Q: What does PBEsol give for a 180° domain wall on the (010) plane of Pca2_1 ZrO2 (with the tetragonal pattern kept and the polar layers in register, at -2% biaxial strain across the polar axis) (remark: not checked against measurements)?
A: The polarisation jump ΔP across the wall, oxygen not leaving its cation tetrahedron is 122.0 μC/cm².

Q: What does PBEsol give for w-CuBr with a 180° domain wall on (10-10) (the zigzag inversion boundary IDB*, at -3% biaxial strain across the polar axis) (remark: not checked against measurements)?
A: The polarization change across the domain wall is 68.8 μC/cm².